First-principles data

compound; symmetry; case; method; remark; average electron effective mass [m_0]; measured
BaAl2TiO6 (barium aluminum titanium oxide); P4/mmm; on the lattice of BaAl2HfO6; DFT-PBEsol; -; 0.93; -
Sc2H2ClBr3; P3m1; -; DFT (LDA); -; 1.67; -
Li2Ba2SbBi; P-6m2; +3% shear strain between [0001] and [11-20]; DFT-r2SCAN; doubtful; 0.37; -
GeP2O6F2; P-3; on the lattice of SnP2O6F2; DFT (LDA); -; 1.33; -
MgCdZn4Te6; P3m1; -; DFT-r2SCAN; -; 0.12; -
C2H12B2N2; P21/c; -; r2SCAN+D3(BJ); doubtful; 1.27; -
P; R-3m; -; DFT (LDA); -; 0.30; P (black phosphorus, Cmce): electron mass = 0.362 m_e (single crystal, cyclotron mass, field perpendicular to ab plane, 1.3-3.2 meV, cyclotron resonance)
MgHgTe2; Pmn21; +1.5% uniaxial strain along [010]; vdW-DF2; -; 0.06; -
Na2LiSbSe4; I-4; on the lattice of Na2LiPSe4; DFT-PBEsol; -; 0.68; -
MgCdZn4O6 (magnesium cadmium zinc oxide); P3m1; -; DFT-HSE06; -; 0.29; -
Na2TlNbO4 (sodium thallium niobium oxide); I-42m; +2% biaxial strain in the (110) plane, other dimensions held; DFT-HSE06; -; 0.66; -
ordered MgS0.5Se0.25Te0.25; P-4m2; -; HLE17; -; 0.30; -
ordered Sc0.4In0.4Al0.2N; R3m; -; DFT-HSE06; -; 0.44; -
orthorhombic BeSiN2; Pna21; -; DFT (LDA); -; 0.47; -
Cs2H2Te; C2/c; +1% biaxial strain in the (010) plane; r2SCAN+rVV10; -; 0.58; -
C14N2H6SeS; P1; -; r2SCAN+D4; -; 0.44; -